Q: What does r2SCAN meta-GGA give for RbNp(AsO4)2 (R-3)?
A: The magnetic moment per atom is 0.2 μB/atom.

Q: What does r2SCAN+rVV10 give for TlSrPSe4 (P21/m)?
A: The closest P–Se contact distance is 2.19 Å, the closest Sr–Se contact distance is 3.09 Å and the closest Tl–Se contact distance is 3.26 Å.